DFT results

polar Pca2₁ phase of HfO2 with 6.25 cat.% Lu and compensating vacancies on 1.56% of O sites, coherently strained (111) film, 0% biaxial, disorder represented by one Hf30Lu2O63 quasirandom cell, single ferroelectric domain, 1-axis long, 3-axis parallel to the fluorite-referenced polarization; r2SCAN+rVV10; clamped-ion contribution to the piezoelectric constant e33: 0.58 C/m²; e33^int: -1.80 C/m²; clamped-ion C33: 445 GPa
polar Pca2₁ phase of Hf0.25Zr0.75O2 with 6.25 cat.% Y and compensating vacancies on 1.56% of O sites, σ = 0, Zr23Hf7Y2O63 SQS (one configuration), monodomain, direction 1 = longest axis, direction 3 = +P defined from the fluorite structure; r2SCAN+rVV10; clamped-ion contribution to the piezoelectric constant e33: 0.60 C/m²; e33^int: -2.08 C/m²; clamped-ion C33: 422 GPa
o-HfO2 (Pca2_1) anion-doped with S on 3.12% of the anion sublattice, unstressed Hf32O62S2 supercell, single-domain, long axis labelled 1, positive 3 along the polarization relative to the fluorite parent phase; r2SCAN+rVV10; clamped-ion contribution to the piezoelectric constant e33: 0.57 C/m²; e33^int: -2.10 C/m²; clamped-ion C33: 428 GPa
polar orthorhombic (Pca21) ZrO2 with Mg on 3.12% of the cation sites, compensating vacancies on 1.56% of the O sites and uncompensated vacancies on 1.56% of the O sites, stress-free, one quasi-random Zr31MgO62 cell, single domain, axis 1 the long one and 3 along the polarization as counted from fluorite; r2SCAN+rVV10; clamped-ion contribution to the piezoelectric constant e33: 0.61 C/m²; e33^int: -2.26 C/m²; clamped-ion C33: 412 GPa